Calculated properties

At the DFT (r2SCAN) level, P-4m2 Si3Ge with 1.04% of the Si atoms replaced by P (3.8×10²⁰ cm⁻³) (ordered alloy, periodic array of neutral dopants, site beside 4 Si, at the undoped r2SCAN lattice, a competing form, moved to the site beside 2 Si and 2 Ge, site symmetry mm2) (remark: not checked against measurements) shows an energy relative to the preferred form with site symmetry -42m of 0.01 eV, a mean nearest-neighbor distance of P of 2.383 Å, a shortest nearest-neighbor distance of P of 2.346 Å, a longest nearest-neighbor distance of P of 2.421 Å and a displacement of P from the lattice site of 0.01 Å.

According to G0W0@ωB97X-D3(BJ)//ωB97X-D3(BJ), gaseous 1,3,5-C6H3F3 (name: 1,3,5-trifluorobenzene) has a binding energy of occupied level 7 (counted from the highest, with levels of like energy grouped) of 17.0 eV, a binding energy of occupied level 8 (counted from the highest, with levels of like energy grouped) of 17.5 eV, a binding energy of occupied level 9 (counted from the highest, with levels of like energy grouped) of 17.8 eV, a binding energy of occupied level 10 (counted from the highest, with levels of like energy grouped) of 18.6 eV and a binding energy of occupied level 11 (counted from the highest, with levels of like energy grouped) of 19.7 eV.

According to ωB97X-D3(BJ), the gas-phase oxidative addition Ir(hfac)(CO)2 + HCl → IrH(hfac)Cl(CO)2 (hfac: hexafluoroacetylacetonate) has a Cl-H distance (broken bond, in the product) of 2.78 Å, a Cl-H Mayer bond order (broken bond, in the product) of 0.02, a Ir-Cl distance (new bond in the product) of 2.32 Å, a Ir-Cl Mayer bond order (new bond in the product) of 0.78, a Ir-H distance (new bond in the product) of 1.56 Å and a Ir-H Mayer bond order (new bond in the product) of 0.87.

At the DFT (r2SCAN) level, a Si dangling bond (backed by two Si and one O) near the interface of SiO2 on Si(001) (1.2 Å into the Si from interface 1, total charge 0, reaction: Si-H + NH3 → Si-NH2 + H2) (remark: one path at one site in one model; not checked against measurements) shows an energy of the initial state relative to the neutral passivated site alone and NH3 in the gas of -0.21 eV, an energy of the transition state relative to the neutral passivated site alone and NH3 in the gas of 0.61 eV and an energy of the final state relative to the neutral passivated site alone and NH3 in the gas of -0.33 eV.

According to HISS, an O vacancy with added F near the HfO2/GaN(0001) interface (a-HfO2/GaN(0001) Ga-face, interface 1, 0.8 Å into the a-HfO2) (remark: one site in one model; includes a wider rearrangement of the stack; a lower structure may be missing; not checked against measurements) has a binding energy (positive if bound) relative to a free F atom (Fermi level at the VBM of GaN) of 4.26 eV and a binding energy (positive if bound) relative to a free F atom (Fermi level at mid-gap of GaN) of 6.29 eV.

At the HISS level, H interstitial defect in amorphous InGaZnO4, cooling rate = 3 K/ps (remark: a learned potential made the glass; the activation energy is too high, to judge by measurements) shows a standard deviation over samples of the long-range migration barrier from the deepest site (charge +1) of 0.16 eV.

According to r2SCAN on HSE06 geometries, Pt on Ge's site in diamond-cubic Ge in Fd-3m (at the measured lattice, charge -1, spin 1/2, about Cs symmetry, nucleus: Pt with 4 Ge at 2.37 to 2.39 Å, part of the defect and with the most spin) (remark: transition-metal guests' couplings missed their lab check; sensitive to the k-mesh; much of the isotropic part may be the PAW potential's error; rough, as it's sensitive to the k-mesh; the orbital term is left out, and may be large; in a test radical the isotropic part was over 25% off the all-electron value) has an isotropic ¹⁹⁵Pt hyperfine coupling a of -205 MHz.

According to hybrid DFT (HSE06), Ti on Zr's site next to interstitial O in monoclinic ZrO2 in P21/c (charge +1, spin 1/2, about C1 symmetry, nucleus: Ti with 7 O at 1.87 to 2.35 Å, part of the defect, 2.98 Å from the atom with the most spin) (remark: not checked against measurements) has a quadrupole coupling eQVzz/h of ⁴⁷Ti of 16.3 MHz and a field-gradient asymmetry η of 0.50.

At the r2SCAN ΔSCF on r2SCAN+rVV10 geometries level, a C atom (bonded to 2 H, O and C) of intact adsorbed EtOH on clean (111) facet of bixbyite-structured In2O3 (adsorbate coverage of 0.56 per nm²) shows a core-level C 1s binding energy (from the vacuum level of the adsorbate-free surface, calibrated to one measured line) of 292.10 eV.

According to DFT (r2SCAN), Mn on Ti's site in anatase TiO2 in I41/amd (net spin 2 μB at charge +1 and 3 μB at charge 0) (remark: the same atoms are lower as another defect; the spin is unsure; may be a broken-symmetry spin state; from an extrapolated curve; such barriers missed their lab check, and real ones can be far lower) has a Marcus capture barrier (electron capture at charge +1) of 0.76 eV.

At the DFT (r2SCAN) level, cation-codoped polar orthorhombic Hf0.5Zr0.5O2 containing Ca (3.12% of cation sites) and W (3.12% of cation sites) (no applied stress, one quasirandom Hf15Zr15CaWO64 supercell, single-domain homogeneous reversal, Pbcm-mediated, O crossing from one side of the cation planes to the other) (remark: not checked against measurements) shows a switching barrier of 158.7 meV per formula unit, an energy of the reversed state relative to the start, with the dopants left in place of 1.6 meV per formula unit and a spontaneous polarization (half the charge switched along c) of 69.6 μC/cm².

At the r2SCAN ΔSCF on r2SCAN+rVV10 geometries level, a surface O atom (bonded to Si, and to B of the adsorbate; 1.2 Å below the adsorbate-free surface's top heavy atom) beside reacted BCl3 (split into BCl2 (on O) and CH3Cl (with CH3 from the slab, with no bond to the surface)) on SiO2(101) (α-cristobalite, 4.9 OCH3 nm⁻²) (adsorbate coverage of 0.61 per nm²) (remark: its lab check passed, but had no case like this; other products may be lower) shows a core-level O 1s binding energy (from the vacuum level of the adsorbate-free surface, calibrated to one measured line) of 537.54 eV, a core-level O 1s binding-energy shift (relative to the substrate's own line) of 0.69 eV, an initial-state part of the O 1s shift (relative to the substrate's own line) of 0.67 eV and a final-state (screening) part of the O 1s shift (relative to the substrate's own line) of 0.02 eV.

At the PBEsol on r2SCAN geometries level, interstitial O (1.1 Å outside the electrode's outer plane; nearest its centre are O at 0.0 Å, Al at 1.9 Å and Mo at 2.1 Å) in a stack of a-Al2O3 between two Mo(110) contacts (6.2 extra O/nm²) (remark: atoms' shifts narrowly missed their lab check; one small model of the interface; the stack has a lower, rebuilt form) shows an initial-state Al 2p binding-energy shift caused by the defect (one atom 1.9 Å from the defect's centre) of 0.09 eV, an initial-state Mo 3d binding-energy shift caused by the defect (one atom 2.1 Å from the defect's centre, the lower in value of 2 sorts there) of 0.06 eV, an initial-state Mo 3d binding-energy shift caused by the defect (one atom 2.1 Å from the defect's centre, the higher in value of 2 sorts there) of 0.14 eV, an initial-state Mo 3d binding-energy shift caused by the defect (one atom 2.2 Å from the defect's centre) of 0.19 eV, an initial-state O 1s binding-energy shift caused by the defect (one atom 2.5 Å from the defect's centre) of 0.10 eV and an initial-state O 1s binding-energy shift caused by the defect (one atom 2.6 Å from the defect's centre) of -0.09 eV.

According to hybrid DFT (HSE06), F on N's site next to Fe on Ga's site in wurtzite GaN in P63mc (charge +2, spin 5/2, about Cs symmetry, nucleus: F with 1 Fe at 2.10 Å and 3 Ga at 2.21 to 2.31 Å, part of the defect, 2.1 Å from the atom with the most spin) (remark: in a test radical the isotropic part was over 25% off the all-electron value) has an isotropic ¹⁹F hyperfine coupling a of 62.1 MHz and an axial ¹⁹F hyperfine coupling b (A∥ = a + 2b) of 15.5 MHz.

At the hybrid DFT (HSE06) level, a regular Ge-Ge bond with added H and OH near the interface of GeO2 on Ge(001) (1.1 Å into the Ge from interface 1) (remark: one site in one model; a lower structure may be missing; not checked against measurements) shows a binding energy (positive if bound) relative to a free H atom and a free OH radical (charge 0 before and after) of 4.76 eV, a binding energy (positive if bound) relative to a free H atom and a free OH radical (Fermi level at the VBM of Ge) of 4.76 eV, a binding energy (positive if bound) relative to a free H atom and a free OH radical (Fermi level at mid-gap of Ge) of 4.76 eV and a binding energy (positive if bound) relative to a free H atom and a free OH radical (Fermi level at the CBM of Ge) of 4.76 eV.

According to DFT (r2SCAN), S substituting for Mo at the tetragonal MoSi2(110)/N-terminated WC-type TaN(0001) coincidence interface (one solute per 0.71 nm² of interface, lattice-matched at 4:9 surface cells with a 0.1° twist, mismatch strain of 2.8% and 2.5% taken up by TaN) (remark: not checked against measurements; an idealized interface, with no sites tried inside the TaN; the fracture surfaces are metastable; the host has moments that may be an artifact) has a free-surface segregation energy from a substitutional site in bulk MoSi2 (negative if bound) (solute on the MoSi2 fracture surface) of -7.88 eV.